DFT results

We ran HSE on Ca on Al's site next to Zr on Al's site in alpha-Al2O3 in R-3c (charge +2, spin 1, about C1 symmetry, nucleus: O with 3 Al at 1.87 to 1.94 Å, 1 O at 2.13 Å and 1 Ca at 2.14 Å, 2.13 Å from the atom with the most spin) and found that its p-projected spin magnetization within the atom's PAW sphere is 0.380 electrons.
We ran HSE on an yttrium–nitrogen defect pair (Y_Hf–N_O) in monoclinic hafnium(IV) oxide (charge -1, spin 1/2, on the O site with 4 Hf at a mean 2.20 Å, about C1 symmetry, nucleus: O with 3 Hf at 2.04 to 2.15 Å, 2.79 Å from the atom with the most spin) (remark: this charge is never the stable one) and found that its p-projected spin magnetization within the atom's PAW sphere is 0.028 electrons.
We ran HSE on a manganese-on-hafnium substitution (Mn_Hf) in zircon-type hafnium(IV) silicate (charge +1, spin 2, about Cs symmetry, nucleus: O with 1 Si at 1.66 Å and 1 Hf at 2.16 Å, 2.92 Å from the atom with the most spin) (remark: the ground state is unsure) and found that its p-projected spin magnetization within the atom's PAW sphere is 0.604 electrons.
We ran HSE on Al on Si's site next to P on Si's site in Si2N2O in Cmc21 (charge +1, spin 1/2, about C1 symmetry, nucleus: N with 2 Si at 1.69 to 1.71 Å and 1 Al at 1.80 Å, 2.88 Å from the atom with the most spin) and found that its p-projected spin magnetization within the atom's PAW sphere is 0.046 electrons.
We ran HSE on F on O's site next to Zn on Ga's site in β-Ga2O3 in C2/m (charge +1, spin 1/2, on the Ga site with 4 O at a mean 1.84 Å and the O site with 3 Ga at a mean 1.91 Å, about C1 symmetry, nucleus: O with 3 Ga at 1.88 to 2.04 Å, 2.39 Å from the atom with the most spin) and found that its p-projected spin magnetization within the atom's PAW sphere is 0.236 electrons.
When Hf on Si's site next to Zr on Si's site in alpha-quartz SiO2 in P3221 (charge -1, spin 1/2, about C1 symmetry, nucleus: O with 1 Si at 1.58 Å and 1 Hf at 1.95 Å, 3.7 Å from the atom with the most spin) is calculated with HSE (remark: a lower, rearranged state exists), the p-projected spin magnetization within the atom's PAW sphere is 0.011 electrons.
We ran HSE on a lithium–indium defect pair (Li_Ga–In_Ga) in wurtzite gallium mononitride (charge 0, spin 1, about C1 symmetry, nucleus: Li with 4 N at 1.91 to 2.26 Å, part of the defect, 2.26 Å from the atom with the most spin) and found that its p-projected spin magnetization within the atom's PAW sphere is 0.006 electrons.
When a silicon–oxygen defect pair (Si_B–O_N) in boron nitride (BN) in F-43m (charge +1, spin 1/2, about Cs symmetry, nucleus: N with 4 B at 1.51 to 1.57 Å, 1.51 Å from the atom with the most spin, mean of 2 alike) is calculated with HSE (remark: this charge is never the stable one), the p-projected spin magnetization within the atom's PAW sphere is 0.009 electrons.
When a palladium-on-zirconium substitution (Pd_Zr) in baddeleyite (zirconium(IV) oxide) (charge +2, spin 1, about C1 symmetry, nucleus: O with 4 Zr at 2.16 to 2.33 Å, 3.99 Å from the atom with the most spin) is calculated with HSE (remark: a lower, rearranged state exists), the p-projected spin magnetization within the atom's PAW sphere is 0.024 electrons.
When Sb on N's site in wurtzite AlN in P63mc (charge +2, spin 1, about Cs symmetry, nucleus: N with 4 Al at 1.87 to 1.90 Å, 3.04 Å from the atom with the most spin) is calculated with HSE, the p-projected spin magnetization within the atom's PAW sphere is 0.046 electrons.
We ran HSE on a hydrogen–fluorine defect pair (H_i–F_O) in quartz-type germanium(IV) oxide (charge +1, spin 1/2, about C1 symmetry, nucleus: O with 1 H at 0.99 Å and 2 Ge at 1.83 to 1.94 Å, 1.94 Å from the atom with the most spin) (remark: this charge is never the stable one) and found that its p-projected spin magnetization within the atom's PAW sphere is 0.058 electrons.
When a hydrogen–titanium defect pair (H_i–Ti_Hf) in hafnium zirconate (HfZrO4) in Pc (polar orthorhombic phase, Hf and Zr in alternate (001) planes, charge -2, spin 1/2, about C1 symmetry, nucleus: O with 1 Ti at 2.05 Å, 2 Zr at 2.06 to 2.09 Å and 1 H at 2.32 Å, 2.05 Å from the atom with the most spin) is calculated with HSE, the p-projected spin magnetization within the atom's PAW sphere is -0.008 electrons.
We ran HSE on Ru on Ti's site in tetragonal SrTiO3 in I4/mcm (charge +2, spin 1, about C1 symmetry, nucleus: O with 1 Ti at 1.96 Å, 1 Ru at 1.97 Å and 2 Sr at 2.72 to 2.76 Å, 1.97 Å from the atom with the most spin) (remark: some of the distortion may be the host's own) and found that its p-projected spin magnetization within the atom's PAW sphere is 0.062 electrons.
We ran HSE on a hydrogen–silicon defect pair (H_i–Si_Y) in cubic yttrium sesquioxide (charge +1, spin 1/2, on the Y site with 6 O at a mean 2.28 Å, about C1 symmetry, nucleus: O with 1 Si at 1.67 Å and 3 Y at 2.34 to 2.63 Å, 1.67 Å from the atom with the most spin) (remark: this charge is never the stable one) and found that its p-projected spin magnetization within the atom's PAW sphere is 0.057 electrons.
When Ge on La's site next to Si on La's site in hexagonal La2O3 in P-3m1 (charge +1, spin 1/2, about C1 symmetry, nucleus: O with 1 Ge at 1.87 Å and 5 La at 2.76 to 3.01 Å, 1.87 Å from the atom with the most spin) is calculated with HSE (remark: this charge is never the stable one), the p-projected spin magnetization within the atom's PAW sphere is 0.111 electrons.